First-principles data

* La2AuGe (110) (P4/mmm), 10.3 Å film: GGA-PBEsol (remark: doubtful) density of states within about 0.2 eV of the Fermi level 0.815 states/eV per atom
* Rh2Al5 (P63/mmc): optB88-vdW (remark: doubtful: it includes the strain energy of another functional's geometry) energy of formation -0.75 eV per atom